Simulation summary

r²SCAN+rVV10 predicts that the removal of one surface atom as GeF3(g) on F adsorbed on clean Ge(100)-p(2×2) with tilted dimers, 15.6 atoms/nm² (1.28 nm² slab cell) (remark: not checked against measurements; a rebuilt layer, which a real surface needn't reach; an upper bound) has a lowest removal energy found among the sites, with any ligands supplied by the surface of 2.86 eV. RPBE//r²SCAN+rVV10 gives the removal of one surface atom as Pt(g) on initially unpassivated platinum (111) surface with oxygen adsorbed to an areal density of 7.5 atoms/nm² (0.80 nm² slab cell) (remark: not checked against measurements; a rebuilt layer, which a real surface needn't reach; an upper bound; r2SCAN+rVV10's magnetism here may be an artefact) a lowest removal energy found among the sites, with any ligands supplied by the surface of 4.84 eV. RPBE//r²SCAN+rVV10 gives the removal of one surface atom as Al(g) on initially bare Al(110), after adsorbing 26.7 F per nm² (0.90 nm² cell) (remark: not checked against measurements; a rebuilt layer, which a real surface needn't reach; an upper bound) a lowest removal energy found among the sites, with any ligands supplied by the surface of 3.02 eV. RPBE//r²SCAN+rVV10 gives the removal of one surface atom as H2O(g) on HF-exposed a-HfO2 (initially 6.7 OH/nm²), HF uptake 3.3 nm⁻² (1.20 nm² slab cell) (remark: not checked against measurements; a rebuilt layer, which a real surface needn't reach; an upper bound; one patch of a glass that a learned potential made) a lowest removal energy found among the sites, with any ligands supplied by the surface of 0.36 eV. rev-vdW-DF2//r²SCAN+rVV10 gives the removal of one surface atom as NH3(g) on HBr-adsorbed AlN(10-10) (surface density 4.3 HBr nm⁻², no preadsorbed species) (0.93 nm² slab cell) (remark: not checked against measurements; an upper bound) a lowest removal energy found among the sites, with any ligands supplied by the surface of 5.70 eV. rev-vdW-DF2//r²SCAN+rVV10 gives the removal of one surface atom as H2O(g) on fluorinated rutile SnO2 (110) facet (initially 4.7 bridging and 4.7 terminal F/nm²) at a surface uptake of 1.6 HF/nm² (1.29 nm² slab cell) (remark: not checked against measurements; an upper bound; sensitive to the slab's thickness) a lowest removal energy found among the sites, with any ligands supplied by the surface of 4.00 eV. r²SCAN+rVV10 predicts that the removal of one surface atom as SiCl4(g) on Si0.5Ge0.5(100)-(2×1), with one H on each dimer atom, after adsorbing 3.3 HCl per nm² (1.23 nm² cell) (remark: not checked against measurements; a rebuilt layer, which a real surface needn't reach; an upper bound; one random arrangement of the alloy) has a lowest removal energy found among the sites, with any ligands supplied by the surface of 0.52 eV. r²SCAN+rVV10 predicts that the removal of one surface atom as CuF2(g) on initially bare Cu(111), after adsorbing 9.1 F per nm² (0.66 nm² cell) (remark: not checked against measurements; an upper bound) has a lowest removal energy found among the sites, with any ligands supplied by the surface of 3.92 eV. rev-vdW-DF2//r²SCAN+rVV10 predicts that the removal of one surface atom as SiH4(g) on Si(110):H with one H on every top-layer Si atom, plus 9.6 adsorbed H per nm² (1.25 nm² slab cell) (remark: not checked against measurements; a rebuilt layer, which a real surface needn't reach; an upper bound) has a lowest removal energy found among the sites, with any ligands supplied by the surface of 0.52 eV. rev-vdW-DF2//r²SCAN+rVV10 gives the removal of one surface atom as MgCl2(g) on hydroxylated MgO(111) (13.1 bridging OH/nm²) after OH → Cl exchange at 13.1 sites per nm² (0.92 nm² slab cell) (remark: not checked against measurements; a rebuilt layer, which a real surface needn't reach; an upper bound) a lowest removal energy found among the sites, with any ligands supplied by the surface of 2.74 eV. rev-vdW-DF2//r²SCAN+rVV10 predicts that the removal of one surface atom as Ag(g) on initially unpassivated silver (111) surface with chlorine adsorbed to an areal density of 10.4 atoms/nm² (0.86 nm² slab cell) (remark: not checked against measurements; a rebuilt layer, which a real surface needn't reach; an upper bound) has a lowest removal energy found among the sites, with any ligands supplied by the surface of 2.90 eV. r²SCAN+rVV10 gives the removal of one surface atom as WCl4(g) on initially unpassivated tungsten (110) surface with chlorine adsorbed to an areal density of 10.6 atoms/nm² (0.85 nm² slab cell) (remark: not checked against measurements; an upper bound) a lowest removal energy found among the sites, with any ligands supplied by the surface of 6.69 eV.